Simulation summary

formula, space group, system, method, remark, result
WSe2, P63/mmc, "K migration by the interstitial mechanism, bulk 2H, charge +1", r²SCAN, "r2SCAN's barrier changed by -0.31 eV from the smaller supercell to the larger, so it may not be converged in the cell's size", (0 0 1) in-plane migration barrier 1.47 eV
BaSc₂Te₄, Pnma, "Sc-site Zr (Zr_Sc), Wyckoff 4c, x = 0.08, y = 0.25, z = 0.9", HSE06, -, (0/+1) level relative to the valence band maximum 0.87 eV; (0/+1) level's depth below the conduction band minimum 0.17 eV
Ba₃Rh(CN)₃ (101̄0), P6₃/m, N termination above Ba, r²SCAN, -, vertical relaxation of surface nitrogen (negative towards the centre of the slab) -0.10 angstrom
Li₂Ta₄O₁₁ (011̄2), R3̄c, "half a plane of Li termination above O, from the bulk band edges", r²SCAN, -, electron affinity χ 4.64 eV
chalcopyrite-ordered GaSb₀.₅As₀.₅, -, "Ga-site Cr (Cr_Ga), optimal growth conditions for forming the defect", r2SCAN+rVV10 with HSE06 band edges, -, midgap formation energy 1.30 eV
SnVO4, Cmmm, "(110) surface, ending in O over Sn, from the bulk band edges", HSE06, -, ionisation energy 8.69 eV
Ca3Ir2C, C2/c, "(111) surface, ending in Ca over Ca and Ca", r²SCAN, -, surface energy 0.83 J m-2
Gd2SnI2, P-3m1, -, r2SCAN+rVV10, -, magnetic moment 0.00 μB per atom